DFT results

compound; system; functional; remark; result
In-Zn-O in the amorphous phase (In:Zn at. ratio 1:3); "Zn atom (bonded to 4 O; 3.16 Å from the defect) at an O vacancy with one H 2.5 Å away (charge -1; as H on metal; the missing O was bonded to 1 In and 3 Zn; the metals nearest to the vacant site are Zn at 1.5 Å, Zn at 1.7 Å, In at 2.1 Å, Zn at 2.1 Å and Zn at 3.1 Å)"; r²SCAN; "such values missed their lab check; a learned potential made the glass; it may ionize in a larger cell; metals trap two of the electrons, and in HSE06 such forms are almost never as stable as charge +1; the sign means little, as η is near 1"; "⁶⁷Zn quadrupolar coupling constant C_Q 15.3 MHz; quadrupolar asymmetry 0.98"
In-Zn-O in the amorphous phase (In:Zn at. ratio 2:1); "Zn atom (bonded to 4 O; 3.78 Å from the defect) at interstitial H (charge +1; as a hydroxyl; nearest metals Zn at 2.4 Å, Zn at 2.5 Å, Zn at 2.5 Å, In at 2.8 Å and Zn at 2.9 Å)"; r²SCAN; "such values missed their lab check; a learned potential made the glass"; "⁶⁷Zn quadrupolar coupling constant C_Q 20.3 MHz; quadrupolar asymmetry 0.13"
In-Zn-O in the amorphous phase (In:Zn at. ratio 1:5); Zn atom (bonded to 4 O at 1.96 to 2.06 Å) (the lower in coupling of 2 such), quenched, defect-free, sample ID 4; HSE06 on r2SCAN geometries; "such values missed their lab check; a learned potential made the glass"; ⁶⁷Zn quadrupolar coupling constant C_Q 34.5 MHz
amorphous Ga-Zn oxide (Ga:Zn = 1:5); "Zn atom (bonded to 4 O; 2.69 Å from the defect) at interstitial H (charge -1; as a hydroxyl; nearest metals Zn at 2.4 Å, Zn at 2.6 Å, Zn at 2.7 Å, Zn at 2.7 Å and Zn at 2.7 Å)"; LAK on r2SCAN geometries; "such values missed their lab check; a learned potential made the glass; metals trap two of the electrons, and in HSE06 such forms are almost never as stable as charge +1; includes a lasting rearrangement of the glass; the sign means little, as η is near 1"; ⁶⁷Zn quadrupolar coupling constant C_Q 30.4 MHz
amorphous In-Ga-Zn oxide (In:Ga:Zn = 1:1:4); Zn atom (bonded to 4 O at 1.93 to 2.00 Å), defect-free, quenched sample 5; r²SCAN; "such values missed their lab check; a learned potential made the glass; the sign means little, as η is near 1"; "⁶⁷Zn quadrupolar coupling constant C_Q 16.3 MHz; quadrupolar asymmetry 0.90"
amorphous In-Ga-Zn oxide (In:Ga:Zn = 1:3:6); "Zn atom (bonded to 5 O; 2.85 Å from the defect) at interstitial H (charge +1; as a hydroxyl; nearest metals Ga at 2.2 Å, Zn at 2.3 Å, Zn at 2.3 Å, Zn at 2.7 Å and Zn at 2.8 Å)"; LAK on r2SCAN geometries; "such values missed their lab check; a learned potential made the glass; includes a lasting rearrangement of the glass"; ⁶⁷Zn quadrupolar coupling constant C_Q 20.7 MHz
Ga-Zn-O in the amorphous phase (Ga:Zn at. ratio 1:2); "Zn atom (bonded to 5 O; 3.12 Å from the defect) at interstitial H (charge -1; as a hydroxyl; nearest metals Zn at 2.4 Å, Zn at 2.4 Å, Ga at 2.5 Å, Zn at 2.9 Å and Zn at 3.1 Å)"; LAK on r2SCAN geometries; "such values missed their lab check; a learned potential made the glass; metals trap two of the electrons, and in HSE06 such forms are almost never as stable as charge +1; includes a lasting rearrangement of the glass"; ⁶⁷Zn quadrupolar coupling constant C_Q 15.9 MHz
amorphous In-Ga-Zn oxide (In:Ga:Zn = 1:3:2); "Zn atom (bonded to 5 O and 1 H; to 5 O without the defect; 2.07 Å from the defect) at an O vacancy holding two H (charge +2; as one H on metal and a hydroxyl; the missing O was bonded to 2 Ga and 2 Zn; nearest metals Zn at 1.5 Å, Ga at 1.9 Å, Zn at 2.2 Å, Ga at 2.3 Å and Ga at 3.3 Å)"; r²SCAN; "such values missed their lab check; a learned potential made the glass"; "⁶⁷Zn quadrupolar coupling constant C_Q 18.9 MHz; quadrupolar asymmetry 0.14"
non-crystalline In–Ga–Zn oxide with [In]:[Ga]:[Zn] = 4:1:1; "Zn atom (bonded to 4 O; 2.67 Å from the defect) at interstitial H (charge -1; as a hydroxyl; nearest metals In at 2.4 Å, Ga at 2.5 Å, In at 2.5 Å, In at 2.6 Å and Zn at 2.7 Å)"; LAK on r2SCAN geometries; "such values missed their lab check; a learned potential made the glass; it may ionize in a larger cell; metals trap two of the electrons, and in HSE06 such forms are almost never as stable as charge +1; includes a lasting rearrangement of the glass"; ⁶⁷Zn quadrupolar coupling constant C_Q 37.9 MHz
non-crystalline In–Ga–Zn oxide with [In]:[Ga]:[Zn] = 2:1:3; Zn atom (bonded to 4 O at 1.90 to 2.02 Å) (the higher in coupling of 2 such), quenched, defect-free, sample ID 3; HSE06 on r2SCAN geometries; "such values missed their lab check; a learned potential made the glass"; ⁶⁷Zn quadrupolar coupling constant C_Q 14.7 MHz
a-InGaZnO4 (cooling rate 3 K/ps); "Zn atom (bonded to 4 O; 3.70 Å from the defect) at an O vacancy holding two H (charge +2; as one H on metal and a hydroxyl; the missing O was bonded to 2 In and 2 Zn; nearest metals In at 2.1 Å, In at 2.1 Å, Zn at 2.2 Å, Zn at 2.5 Å and Ga at 3.4 Å)"; r²SCAN; "such values missed their lab check; a learned potential made the glass"; "⁶⁷Zn quadrupolar coupling constant C_Q -25.6 MHz; quadrupolar asymmetry 0.53"
non-crystalline In–Ga–Zn oxide with [In]:[Ga]:[Zn] = 5:1:6; "Zn atom (bonded to 5 O; to 4 O without the defect; 3.97 Å from the defect) at interstitial H (charge -1; as H on metal; nearest metals Zn at 1.7 Å, In at 1.9 Å, Zn at 2.2 Å, Zn at 3.3 Å and Zn at 3.3 Å)"; LAK on r2SCAN geometries; "such values missed their lab check; a learned potential made the glass; usually not the lowest form at this charge; the sign means little, as η is near 1"; ⁶⁷Zn quadrupolar coupling constant C_Q 19.1 MHz